Calculated properties

- TiNi6Cd (No. 123): DFT (PBEsol) bulk modulus 193 GPa
- Al2SSe2 (I41md): HSE06 hybrid DFT calculated band gap 3.6 eV
- Tl3IBr2 (No. 71): HSE06 hybrid DFT calculated band gap 2.7 eV
- NiTaO4 (No. 22), same cell size and shape as FeTaO4: HISS magnetic moment 0.0 μB per atom
- AgCuCdSiSe4 (No. 82), same cell size and shape as AgCuZnSiSe4: DFT-LDA calculated smallest direct gap 0.462 eV
- A15 Mo3Sn (No. 223): HISS (remark: without LO-TO splitting) highest zone-center phonon 258 cm⁻¹
- LaGaAl (Amm2): DFT (PBEsol) phonon-limited resistivity at 300 K 43 μΩ cm
- Fe4Al3GaGe4 (No. 107): DFT (PBEsol) volume 14 Å³ per atom
- Gd2MnFe2 (No. 71), at 5 GPa: v2-sregTM magnetic moment 2.6 μB per atom
- FeIr3 (No. 123), biaxially strained by +2.25% in the (001) plane, cell otherwise fixed: PBEsol+DMFT largest lasting moment of a d shell in the paramagnet 1.170 μB, largest instantaneous moment of a d shell 2.179 μB, mass enhancement of the quasiparticles 1.609
- La2AgMg (No. 38): r2SCAN meta-GGA elastic Debye temperature 165.3 K
- CoGe (No. 62), biaxially strained by -3% in the (010) plane, cell otherwise fixed: PET-OMAD-S (machine-learned potential) lowest optical phonon at the zone centre (negative if imaginary) 114.4 cm⁻¹
- NaRhF6 (No. 148), (0001) plane strained biaxially by -2.4%: DFT (PBEsol) volume 15 Å³ per atom
- CsRbLi2S2 (P4mm): r2SCAN+D3(BJ)-ATM (remark: without LO-TO splitting) highest zone-center phonon 396 cm⁻¹
- WMo2Cr (No. 216), (001) plane strained biaxially by -0.75%: DFT-LDA energy relative to the unstrained cell 2.840 meV/atom, mean in-plane stress, positive in tension -4.508 GPa
- BaScAgSe3 (Cmcm): HSE06 hybrid DFT volume 26 Å³ per atom